DFT results

monoclinic GaInAg2Te2Se2 (C2, no. 5) was studied in derived from HSE06, and from the study of doping limits (r2SCAN, against HSE06's band edges), where its width of the Fermi-level window between the doping limits equals 0.99 eV. Within HSE06+D3, orthorhombic GaZn2O2N (Cmc2_1, no. 36) is found to have a ΔEf of -1.23 eV atom⁻¹. tetragonal In2BiP (indium bismuth phosphide) (I-42d, no. 122) was studied in HSE06+D3, where its calculated band gap equals 0.00 eV. Within r²SCAN, the (001) surface of WCr2 (I4/mmm) is found to have a work function Φ of 3.85 eV. Within PBEsol with ACBN0's U's, monoclinic AlLi4SbO6 (C2, no. 5) is found to have an average ACBN0 Hubbard U on the p orbitals of the most electronegative anion of 9.2 eV. Within GGA-PBEsol, Heusler GaTiNi2 (Fm-3m, no. 225) is found to have a G of 54 GPa and an elastic modulus (E) of 149 GPa. Within r2SCAN+rVV10, the (011) surface of CaSbF5 (Cmcm) is found to have a specific surface energy of 0.45 J/m2. Within r²SCAN, orthorhombic Ti4CoN2 (titanium cobalt nitride) (Cmcm, no. 63) is found to have a magnetic moment of 0.00 μB per atom. Within r²SCAN, the (10-110) surface of Dy5S4 (R-3m) is found to have a NH3 adsorption energy ΔE_ads in the molecular state from r2SCAN of -0.94 eV. cubic ZnMnFe4O8 (zinc manganese iron oxide) (F-43m, no. 216) was studied in HSE, where its magnetic moment equals 1.07 μB per atom. As measured, Mn0.5Zn0.5Fe2O4 (alloy, spinel, Fd-3m) has a saturation moment per atom of 1 μB. Within r²SCAN, ytterbium iron garnet (Fe5Yb3O12) is found to have a largest local moment of 3.82 μB, a magnetisation μ0M of 0.10 T and a FM stabilisation energy against the most favourable competing order of -186 meV per magnetic atom. Experiment gives it a saturation magnetisation of 0.15 T (garnet, 293 K). Within r²SCAN, orthorhombic TaNb2Re intermetallic (Immm, no. 71) is found to have a ΔEf of -0.28 eV atom⁻¹. orthorhombic LuBiS3 (lutetium bismuth sulfide) (Pnma, no. 62) was studied in r²SCAN, where its bulk modulus equals 41 GPa. The (011) surface of VO2(M1) (P21/c) was studied in r2SCAN+U+rVV10, where its E_vac − E_VBM equals 6.49 eV. Within r2SCAN+rVV10, a triclinic MnGa3N20O56(101) slab (P1, no. 1) (remark: perhaps lowered by a distortion) is found to have a specific surface energy of 0.26 J/m2. Within LDA, TaCoB (Pmmn) (compare: elements) is found to have a V_LDA of 10.41 Å^3/atom, a formation energy in the local density approximation of -0.697 eV atom⁻¹ and a LDA max. site moment of 0.00 μB.